Zr2IrAl (space group P21/m) by r2SCAN meta-GGA → states at the Fermi level per eV per atom of its element (Zr 4d) 0.92, states at the Fermi level per eV per atom of its element (Ir 5d) 0.37, states at the Fermi level per eV per atom of its element (Al 3p) 0.43